r2SCAN gives substitutional Al on the La site paired with an O-site vacancy (Al<sub>La</sub>–V<sub>O</sub>) in A-type lanthanum sesquioxide (Q = +2 e, one O site with CN = 6, d(O–La) = 2.73 Å, the other with CN = 4, d(O–La) = 2.37–2.45 Å) (remark: such values missed their lab check) an initial-state O 1s binding-energy shift from the perfect crystal (one atom 1.5 Å from the defect's centre) of 0.17 eV, an initial-state O 1s binding-energy shift from the perfect crystal (one atom 2.4 Å from the defect's centre) of 0.26 eV, an initial-state O 1s binding-energy shift from the perfect crystal (one atom 3.2 Å from the defect's centre) of 0.27 eV, an initial-state O 1s binding-energy shift from the perfect crystal (one atom 3.8 Å from the defect's centre) of 0.23 eV, an initial-state O 1s binding-energy shift from the perfect crystal (one atom 4.3 Å from the defect's centre) of 0.37 eV and an initial-state O 1s binding-energy shift from the perfect crystal (one atom 4.7 Å from the defect's centre) of 0.26 eV.
r²SCAN + T-matrix and Boltzmann transport gives H at an interstitial site (H<sub>i</sub>) in cubic gallium(III) antimonide (1×10²⁰ cm⁻³ of defects in the -1 charge state, neglecting phonon-carrier scattering) (remark: this method missed its lab check on dopants that give free carriers; the defect's scattering is probably a little low) a lattice thermal conductivity at 300 K (with only the defect's force-constant change, as if it had no mass) of 18.1 W/(m K).
r²SCAN ΔSCF on r²SCAN+rVV10 geometries gives an N atom (in C2H6N; bonded to 2 C, and to Ti of the surface; one of 2 alike) of the adsorbed product of the step Hf(NMe2)3* → Hf(NMe2)2* + NMe2* (earlier: Hf(NMe2)4 dissociates at its bond to NMe2) on bare (101) surface of anatase TiO<sub>2</sub> (coverage 0.86 × 10¹⁴ cm⁻²) (remark: not checked against measurements; the product may have lower forms) a core-level N 1s binding-energy shift (relative to N bonded to 2 C and Hf in gaseous Hf(NMe2)4) of 0.28 eV, an initial-state part of the N 1s shift (relative to N bonded to 2 C and Hf in gaseous Hf(NMe2)4) of 1.61 eV and a final-state (screening) part of the N 1s shift (relative to N bonded to 2 C and Hf in gaseous Hf(NMe2)4) of -1.33 eV.
HSE06 predicts that substitutional Al on the Si site paired with substitutional P on the Si site (Al<sub>Si</sub>–P<sub>Si</sub>) in sinoite (disilicon dinitride oxide) (charge +1, spin 1/2, about C1 symmetry, nucleus: N with 2 Si at 1.76 to 1.77 Å and 1 Al at 1.92 Å, with the most spin) has a principal ¹⁴N hyperfine value (smallest in size) of -11.8 MHz, a principal ¹⁴N hyperfine value (middle in size) of -11.9 MHz, a principal ¹⁴N hyperfine value (largest in size) of 97.2 MHz and a core-polarization part of the isotropic ¹⁴N hyperfine coupling of -36.0 MHz.
LAK with a full core hole on r²SCAN geometries predicts that an O atom (neighbours Ga at 1.82 Å (which has 4 O), Ga at 1.86 Å (4 O), Zn at 1.98 Å (4 O)) in amorphous In-Ga-Zn oxide (In:Ga:Zn = 1:1:2) (defect-free, quenched sample 8, 1 eV broadening, energy scale calibrated to ZnO's measured peak) (remark: not checked against measurements; a learned potential made the glass) has a peak cross-section of the O K-edge absorption (the only peak) of 1.23 Mb.
r²SCAN on r²SCAN+rVV10 geometries predicts that a substrate-free ZrO<sub>2</sub> film with a thickness of 6 cation layers, cut parallel to the (001) plane of the polar Pca21 crystal (polar axis along c, 1×2 supercell, positive face with 2 added OH⁻ and negative face with 2 added H⁺, 1 substitutional La on Zr and 1 interstitial H per 53 Å² cell, dopants in the outermost cation plane on the negative side) (remark: not checked against measurements) has a solution energy (taking up hexagonal La2O3 and H2O and giving off monoclinic ZrO2) of -1.976 eV per La.
HSE06-D3(BJ)//r²SCAN+rVV10 predicts that the etch step CF3I(g) → CF3 (on 1 O) + I (on 1 Al), with the surface's O-Al and O-Al formed (CF3I breaking its C-I bond) on bare α-Al<sub>2</sub>O<sub>3</sub>(0001) slab (A<sub>cell</sub> = 1.37 nm²) (remark: not checked against measurements) has an adsorption energy before reaction (negative if bound) of -0.73 eV and a reaction energy (from the separated reactants to the product) of -1.74 eV.
RPBE//rev-vdW-DF2 predicts that CH<sub>3</sub>CHI* → CH<sub>2</sub>CHI* + H* on Pt(111) has an activation barrier from the adsorbed reactant of 1.07 eV.
PBEsol on r²SCAN geometries predicts that interstitial H (0.9 Å outside the electrode's outer plane; nearest its centre are H at 0.0 Å, Al at 1.8 Å and Ti at 2.0 Å) in a stack of amorphous HfO2 between Ti3AlC(001) electrodes (remark: atoms' shifts narrowly missed their lab check; one small model of the interface; the stack's own moments are left out) has an initial-state Al 2p binding-energy shift caused by the defect (one atom 1.8 Å from the defect's centre) of -0.02 eV, an initial-state Ti 2p binding-energy shift caused by the defect (one atom 2.0 Å from the defect's centre, the lower in value of 2 sorts there) of -0.08 eV, an initial-state Ti 2p binding-energy shift caused by the defect (one atom 2.0 Å from the defect's centre, the higher in value of 2 sorts there) of 0.10 eV, an initial-state O 1s binding-energy shift caused by the defect (one atom 2.4 Å from the defect's centre) of -0.19 eV, an initial-state O 1s binding-energy shift caused by the defect (one atom 2.5 Å from the defect's centre) of -0.02 eV and an initial-state O 1s binding-energy shift caused by the defect (one atom 2.7 Å from the defect's centre) of -0.08 eV.
PBE0-D3(BJ)/SMD//B3LYP-D4 gives the aqueous oxidation of the Ga-As bond of Ga(OH)2(H2O)-AsH2 (a cluster model of GaAs) by Br2 (3 further explicit waters, etchant at 1 mol/L, multistep oxidation) (remark: this method missed its lab check; rough, as its top isn't a saddle; the metal has fewer neighbors than in many solids, so may react far more easily than its film; the metal may hold too few waters; ωB97M-V's barriers on metals are below measured ones) a Gibbs energy barrier at 25 °C (largest rise from the reactants or any minimum reached first) of 23.1 kJ/mol and a log10 of the Eyring rate per bond in s⁻¹ (25 °C, 1 mol/L of etchant) of 8.8.
r2SCAN gives a Ga atom (bonded to 4 O; 3.53 Å from the defect) at an O vacancy holding one H (charge +1; as H on metal; the missing O was bonded to 2 Ga and 1 Zn; nearest metals Ga at 1.8 Å, Zn at 2.0 Å, Ga at 2.8 Å, Ga at 3.5 Å and Ga at 3.6 Å) in amorphous ternary oxide containing gallium and zinc in a mole ratio of 1 to 1 (remark: not checked against measurements; a learned potential made the glass; without the cell's charged background, about 0.2 eV higher per unit of positive charge; with the core hole its sign may differ) an initial-state Ga 1s binding-energy shift (relative to its element's mean in the defect-free film) of 0.36 eV and an initial-state Ga 1s binding-energy shift (relative to the same atom without the defect) of 0.24 eV.
LDA + Kubo-Greenwood on PBEsol geometries predicts that amorphous Ti30Si45O25 (melt-quenched, atoms at rest) (remark: the same calculation in r2SCAN missed its lab check on glasses; glasses richer in Si come out far too low; its elements have begun to separate, so it may depend on the cell's size; a learned potential made the glass) has a residual resistivity of 248 μΩ cm.